First-principles data

4H-GeC in No. 186, -1.5% [0001] uniaxial strain / LMBJ / hole mass (harmonic mean over directions): 0.444 m_e
Mo2W2SSe7 in No. 156, biaxially strained by +1.5% in the (0001) plane, cell otherwise fixed / GFN1-xTB (tight binding) (remark: doubtful: it relaxed to a cell whose proportions differ from the given one's by over 8%) / hole mass (harmonic mean over directions): 0.838 m_e / energy relative to the unstrained cell: 4.757 meV/atom / mean in-plane stress, positive in tension: 2.600 GPa
Zn2HgMg2S5 in No. 119, lattice parameters set to Mg2HgZn2Se5 values / r²SCAN-L / hole mass (harmonic mean over directions): 0.601 m_e
LaPS in No. 62, +3% [100] uniaxial strain / DFT-r2SCAN / hole mass (harmonic mean over directions): 2.568 m_e / energy relative to the unstrained cell: 7.454 meV/atom / uniaxial stress, positive in tension: 3.320 GPa
NbS2H in No. 160 / DFT-r2SCAN / hole mass (harmonic mean over directions): 0.912 m_e
Ga6P4SbAs in No. 21 / vdW-DF-C09 / hole mass (harmonic mean over directions): 0.131 m_e
monoclinic Cu2SiS3, +1.8% shear deformation between [100] and [010] / DFT-r2SCAN / hole mass (harmonic mean over directions): 0.717 m_e / energy relative to the unstrained cell: 0.759 meV/atom / shear stress: 0.772 GPa
SiIBr2 in No. 12 / r²SCAN+D3(BJ) / hole mass (harmonic mean over directions): 1.794 m_e